When CdZnTe2 in P4/mmm is calculated with GGA-PBEsol, the elastic constant C13 is 37.35 GPa, the elastic constant C33 is 103.4 GPa, the elastic constant C44 is 17.61 GPa, the Poisson's ratio (Hill average) is 0.329, the longitudinal speed of sound in a polycrystal is 3.548 km/s and the transverse speed of sound in a polycrystal is 1.791 km/s.

We ran GGA-PBEsol on MnMo3Ga4 in P4/mmm (remark: not the ground state) and found that its elastic constant C13 is 140.2 GPa, its elastic constant C33 is 265.5 GPa, its elastic constant C44 is 65.14 GPa, its largest spin moment on one atom is 2.974 μB and its Poisson's ratio (Hill average) is 0.360.

We ran r²SCAN on MgTlAlTe4 in I-4 and found that its elastic constant C13 is 19.42 GPa, its elastic constant C33 is 38.43 GPa, its elastic constant C44 is 19.09 GPa, its Poisson's ratio (Hill average) is 0.267, its longitudinal speed of sound in a polycrystal is 2.934 km/s and its transverse speed of sound in a polycrystal is 1.656 km/s.

When ordered CdS0.5Se0.5 in P3m1 is calculated with GGA-PBEsol, the elastic constant C13 is 41.26 GPa, the elastic constant C33 is 88.58 GPa, the elastic constant C44 is 13.60 GPa, the Poisson's ratio (Hill average) is 0.371, the longitudinal speed of sound in a polycrystal is 3.840 km/s and the transverse speed of sound in a polycrystal is 1.738 km/s.

When ordered Mg0.6Hg0.4S in I-4m2 is calculated with r²SCAN, the elastic constant C13 is 53.19 GPa, the elastic constant C33 is 69.44 GPa, the elastic constant C44 is 27.31 GPa, the Poisson's ratio (Hill average) is 0.362, the longitudinal speed of sound in a polycrystal is 4.368 km/s and the transverse speed of sound in a polycrystal is 2.034 km/s.

We ran r²SCAN on Mn3Pt12Cu in P4/mmm and found that its elastic constant C13 is 191.1 GPa, its elastic constant C33 is 314.5 GPa, its elastic constant C44 is 114.5 GPa, its largest spin moment on one atom is 4.125 μB, its Poisson's ratio (Hill average) is 0.330 and its longitudinal speed of sound in a polycrystal is 4.411 km/s.

When YCuTe2 in P-3m1 is calculated with r²SCAN, the elastic constant C13 is 37.21 GPa, the elastic constant C33 is 113.2 GPa, the elastic constant C44 is 19.80 GPa, the Poisson's ratio (Hill average) is 0.348, the longitudinal speed of sound in a polycrystal is 3.568 km/s and the transverse speed of sound in a polycrystal is 1.722 km/s.

When ordered Al0.8Ga0.2P in I-4 is calculated with GGA-PBEsol, the elastic constant C13 is 65.19 GPa, the elastic constant C33 is 129.1 GPa, the elastic constant C44 is 60.93 GPa, the Poisson's ratio (Hill average) is 0.270, the Vickers hardness (empirical estimate) is 7.100 GPa and the longitudinal speed of sound in a polycrystal is 7.425 km/s.

When MgCdZn2Se4 in I-42m is calculated with GGA-PBEsol, the elastic constant C13 is 48.76 GPa, the elastic constant C33 is 77.18 GPa, the elastic constant C44 is 27.67 GPa, the Poisson's ratio (Hill average) is 0.340, the longitudinal speed of sound in a polycrystal is 4.137 km/s and the transverse speed of sound in a polycrystal is 2.037 km/s.

We ran GGA-PBEsol on Rb2LiAuH6 in I4/mmm and found that its elastic constant C13 is 10.17 GPa, its elastic constant C33 is 25.10 GPa, its elastic constant C44 is 13.48 GPa, its Poisson's ratio (Hill average) is 0.201, its longitudinal speed of sound in a polycrystal is 2.768 km/s and its transverse speed of sound in a polycrystal is 1.693 km/s.

We ran GGA-PBEsol on Y3Co7Pd2 in R-3m and found that its elastic constant C13 is 98.03 GPa, its elastic constant C33 is 230.5 GPa, its elastic constant C44 is 32.84 GPa, its largest spin moment on one atom is 1.339 μB, its Poisson's ratio (Hill average) is 0.365 and its longitudinal speed of sound in a polycrystal is 4.920 km/s.

When IrCo2PdGa4 in R-3m is calculated with r²SCAN, the elastic constant C13 is 116.9 GPa, the elastic constant C33 is 291.3 GPa, the elastic constant C44 is 54.34 GPa, the largest spin moment on one atom is 1.246 μB, the Poisson's ratio (Hill average) is 0.339 and the longitudinal speed of sound in a polycrystal is 4.834 km/s.